Simulation summary

PBEsol gives Al7P6Sb [No. 8] a volume of 22 Å³/atom. LDA (VWN) gives Ac2SiI2 [No. 164] (remark: doubtful: the gap is so narrow that the bands may be inverted) a mean electron effective mass of 0.25 m_e. PBEsol+SOC gives SrNiYTaO6 [No. 216] a largest spin moment on one atom of 1.558 μB and a largest orbital moment on one atom, in size of 0.131 μB. HSE06+D3 predicts that C6H10Br2HgN2S4 [No. 2] (at a pressure of 6 GPa) has a computed band gap of 3.7 eV. r2SCAN+D3(BJ) predicts that C5H9NO6S [P-1] (+3% uniaxial strain along [001], other dimensions held) has a computed smallest direct gap of 3.699 eV. PBEsol gives LuAuSnS3 [No. 63] a formation energy of -1.0 eV/atom. N12 gives MnGe3Te4 [No. 166] a largest spin moment on one atom of 3.847 μB. PET-MAD-S 1.6 (machine-learned potential) predicts that CdSn4Te5 [No. 139] has a bulk modulus of 39 GPa. BEEF-vdW predicts that rhombohedral Bi [R-3m] (+2.25% shear strain between [1-100] and [11-20]) has a computed band gap of 0.0 eV. In the lab, unstrained Bi (R-3m) shows a smallest direct gap of 0.01 eV (0 K, L-point gap of a semimetal, indirect band overlap). PBEsol predicts that Co4Cu3 [No. 166] has a computed band gap of 0.0 eV. PET-OMat-S (machine-learned potential) predicts that Mn3Ir [No. 139] has a volume of 13 Å³/atom. PBE0 predicts that Cs2KRbTe6 [No. 8] has a computed smallest direct gap of 2.016 eV.